At the r2SCAN+SOC level, the cubic AgScZn2(110) surface (No. 216) (film 6.8 angstroms in thickness) (remark: doubtful: it includes the strain energy of another functional's geometry) shows a γ_surf of 1.23 J m-2.

At the r²SCAN level, hexagonal GaInO3 shows a calculated widest band gap in the vicinity of the Fermi level of 2.220 eV and a calculated energy separation between the highest filled and lowest empty states of 2.220 eV. When GaInO3 (β-Ga2O3 type, C2/m) is measured, the band gap is 3.3 eV (approximate).

At the EV93 level, PbSi5Ge6 (P3m1) shows a density of states within about 0.4 eV of the Fermi energy of 0.162 states/eV per atom.

At the HSE level, triclinic AgAs2K2LiRb2 (No. 2) shows a calculated bandgap energy of 1.67 eV.